DFT results

According to revTPSS, Sr4Ca4Sn3Ge (space group Pm) (remark: doubtful: it includes the strain energy of another functional's geometry) has an enthalpy of mixing ΔH_mix from the Pnma end members SrCaSn and SrCaGe of 5.237 meV atom⁻¹.